Simulation summary

At the RPBE//rev-vdW-DF2 level, Al(CH3)2F on the Al/Ir-terminated (110) surface of IrAl (remark: the same calculation in rev-vdW-DF2 missed its lab check on binding energies) shows a harmonic free energy of adsorption at 10 Pa (200 °C) of 0.37 eV, a harmonic free energy of adsorption at 10 Pa (300 °C) of 0.66 eV and a harmonic free energy of adsorption at 10 Pa (400 °C) of 0.95 eV.
According to r2SCAN+rVV10//rev-vdW-DF2, Mo(PF3)6 adsorbed on Mo/N-terminated β-Mo2N(001) (remark: the same calculation in rev-vdW-DF2 missed its lab check on binding energies) has a harmonic free energy of adsorption at 10 Pa (200 °C) of 0.52 eV, a harmonic free energy of adsorption at 10 Pa (300 °C) of 0.80 eV and a harmonic free energy of adsorption at 10 Pa (400 °C) of 1.09 eV.
According to optB88-vdW//rev-vdW-DF2, Zn(C2H5)F on Ir(111) (remark: the same calculation in rev-vdW-DF2 missed its lab check on binding energies; some starts fell apart, so it may be short-lived) has a harmonic free energy of adsorption at 10 Pa (200 °C) of -0.21 eV, a harmonic free energy of adsorption at 10 Pa (300 °C) of 0.03 eV and a harmonic free energy of adsorption at 10 Pa (400 °C) of 0.26 eV.
According to RPBE//rev-vdW-DF2, Al(CH3CH(CH2)CH3)F2 adsorbed at the Al/Ni-terminated (110) face of NiAl (remark: the same calculation in rev-vdW-DF2 missed its lab check on binding energies) has a harmonic free energy of adsorption at 10 Pa (200 °C) of 0.52 eV, a harmonic free energy of adsorption at 10 Pa (300 °C) of 0.81 eV and a harmonic free energy of adsorption at 10 Pa (400 °C) of 1.09 eV.
At the optB88-vdW//rev-vdW-DF2 level, P(CH3)3 adsorbed on Al-terminated θ-CuAl2(001) (remark: the same calculation in rev-vdW-DF2 missed its lab check on binding energies) shows a harmonic free energy of adsorption at 10 Pa (200 °C) of 0.00 eV, a harmonic free energy of adsorption at 10 Pa (300 °C) of 0.24 eV and a harmonic free energy of adsorption at 10 Pa (400 °C) of 0.48 eV.
At the r2SCAN+rVV10//rev-vdW-DF2 level, BH2N(C(CH3)(NCH3))(CH3) adsorbed on Ru(0001) (remark: the same calculation in rev-vdW-DF2 missed its lab check on binding energies) shows a harmonic free energy of adsorption at 10 Pa (200 °C) of -2.44 eV, a harmonic free energy of adsorption at 10 Pa (300 °C) of -2.10 eV and a harmonic free energy of adsorption at 10 Pa (400 °C) of -1.77 eV.
According to optB88-vdW//rev-vdW-DF2, CH2NH adsorbed on the (110) facet of Mo3Si with Si as the terminating layer (remark: the same calculation in rev-vdW-DF2 missed its lab check on binding energies) has a harmonic free energy of adsorption at 10 Pa (200 °C) of -0.29 eV, a harmonic free energy of adsorption at 10 Pa (300 °C) of -0.02 eV and a harmonic free energy of adsorption at 10 Pa (400 °C) of 0.25 eV.
At the r2SCAN+rVV10//rev-vdW-DF2 level, H2 on Rh(111) (remark: the same calculation in rev-vdW-DF2 missed its lab check on binding energies; the slab's lower magnetic state isn't used) shows a harmonic free energy of adsorption at 10 Pa (200 °C) of 0.25 eV, a harmonic free energy of adsorption at 10 Pa (300 °C) of 0.44 eV and a harmonic free energy of adsorption at 10 Pa (400 °C) of 0.62 eV.
According to optB88-vdW//rev-vdW-DF2, SiClI3 adsorbed on Si-terminated IrSi(011) (axes b < a < c) (remark: the same calculation in rev-vdW-DF2 missed its lab check on binding energies; some starts fell apart, so it may be short-lived) has a harmonic free energy of adsorption at 10 Pa (200 °C) of 0.36 eV, a harmonic free energy of adsorption at 10 Pa (300 °C) of 0.62 eV and a harmonic free energy of adsorption at 10 Pa (400 °C) of 0.88 eV.
According to rev-vdW-DF2, CH2CCH2 adsorbed on RhSi(011) (MnP type, b < a < c setting) with Si termination (remark: this method missed its lab check on binding energies) has a harmonic free energy of adsorption at 10 Pa (200 °C) of -0.44 eV, a harmonic free energy of adsorption at 10 Pa (300 °C) of -0.16 eV and a harmonic free energy of adsorption at 10 Pa (400 °C) of 0.11 eV.
According to optB88-vdW//rev-vdW-DF2, adsorbed CH4 on Si-terminated tetragonal MoSi2(112) (remark: the same calculation in rev-vdW-DF2 missed its lab check on binding energies) has a harmonic free energy of adsorption at 10 Pa (200 °C) of 0.61 eV, a harmonic free energy of adsorption at 10 Pa (300 °C) of 0.76 eV and a harmonic free energy of adsorption at 10 Pa (400 °C) of 0.91 eV.
At the optB88-vdW//rev-vdW-DF2 level, CoI2 adsorbed on the (111) facet of CoSi2 with Si as the terminating layer (remark: the same calculation in rev-vdW-DF2 missed its lab check on binding energies) shows a harmonic free energy of adsorption at 10 Pa (200 °C) of -2.39 eV, a harmonic free energy of adsorption at 10 Pa (300 °C) of -2.11 eV and a harmonic free energy of adsorption at 10 Pa (400 °C) of -1.83 eV.
At the r2SCAN+rVV10//rev-vdW-DF2 level, CH3C(CH3)C(CH3)CH3 adsorbed on Ru/Si-terminated CsCl-type RuSi(110) (remark: the same calculation in rev-vdW-DF2 missed its lab check on binding energies) shows a harmonic free energy of adsorption at 10 Pa (200 °C) of 0.57 eV, a harmonic free energy of adsorption at 10 Pa (300 °C) of 0.87 eV and a harmonic free energy of adsorption at 10 Pa (400 °C) of 1.17 eV.
According to r2SCAN+rVV10//rev-vdW-DF2, AlH2Cl on the Al/Rh-terminated (110) surface of RhAl (remark: the same calculation in rev-vdW-DF2 missed its lab check on binding energies) has a harmonic free energy of adsorption at 10 Pa (200 °C) of -2.45 eV, a harmonic free energy of adsorption at 10 Pa (300 °C) of -2.22 eV and a harmonic free energy of adsorption at 10 Pa (400 °C) of -1.98 eV.
According to RPBE//rev-vdW-DF2, CH3/C54-TiSi2(131) (Si/Ti-terminated, axis convention a < b < c) (remark: the same calculation in rev-vdW-DF2 missed its lab check on binding energies) has a harmonic free energy of adsorption at 10 Pa (200 °C) of -0.54 eV, a harmonic free energy of adsorption at 10 Pa (300 °C) of -0.29 eV and a harmonic free energy of adsorption at 10 Pa (400 °C) of -0.05 eV.
At the r2SCAN+rVV10//rev-vdW-DF2 level, PF3 on Pt(111) (remark: the same calculation in rev-vdW-DF2 missed its lab check on binding energies) shows a harmonic free energy of adsorption at 10 Pa (200 °C) of -0.99 eV, a harmonic free energy of adsorption at 10 Pa (300 °C) of -0.73 eV and a harmonic free energy of adsorption at 10 Pa (400 °C) of -0.49 eV.